[DFT-HSE06] w-AlN, Ge_{Al}–C_{N} center, charge +1, spin 1/2, about Cs symmetry, nucleus: Al with 3 N at 1.86 to 1.88 Å and 1 C at 2.10 Å, 2.1 Å from the atom with the most spin: aluminum-27 nuclear quadrupole coupling eQV_zz/h = 14.1 MHz, nuclear quadrupole coupling asymmetry η = 0.19, Voronoi atomic spin population ρ = 0.075 electrons, net s-electron spin within the atom's projector augmented-wave sphere = 0.003 electrons, p-orbital spin population in the atom's PAW sphere = 0.033 electrons, d-orbital spin population in the atom's PAW sphere = 0.016 electrons